First-principles data

Within PBEsol, TaNb2Fe8Al (P3m1) (remark: doubtful) is found to have an electronic density of states near the Fermi level (within about 0.4 eV) of 1.199 states/eV per atom, a spin polarization around the Fermi energy of -1.34 % and a largest atomic spin magnetic moment of 1.079 μB. Within r²SCAN+D3(BJ)-ATM+SOC, LaRhSn₃ (I4mm) (remark: doubtful: it includes the strain energy of another functional's geometry) is found to have a heat of formation of -0.72 eV/atom. Cd₂HgSSeTe (C2) was studied in PBE0, where its calculated band gap Eg equals 1.52 eV. Within r2SCAN, a neutral magnesium vacancy defect (VMg) (site 2 of 2) in MgBeSe₂ (Cm) (48-atom simulation cell) is found to have a net spin magnetic moment per cell of 2 μB and a largest atomic spin magnetic moment of 0.266 μB. YV₂Pd₉ (P4/mmm) was studied in r2SCAN (remark: doubtful), where its electronic density of states near the Fermi level (within about 0.4 eV) equals 0.722 states/eV per atom and its spin polarization around the Fermi energy equals 42.71 %. CoCrS₂Br₂ (P2₁/m) was studied in rev-vdW-DF2, where its magnetic moment equals 0.50 Bohr magnetons per atom. LaAuCu2 (R3m) was studied in MACE-MPA-0 (machine-learned potential), where its elastic stiffness constant C44 equals 23.32 GPa, its Poisson's ratio νH in the Hill approximation equals 0.360, its polycrystalline longitudinal sound velocity equals 3.465 km s⁻¹, its isotropic aggregate VS equals 1.620 km s⁻¹ and its Debye temperature ΘD from the average sound velocity equals 197.8 K. A neutral La vacancy in La2CoPdC (P4/mmm) (30-atom cell) was studied in PBEsol, where its electronic density of states near the Fermi level (within about 0.4 eV) equals 0.560 states/eV per atom.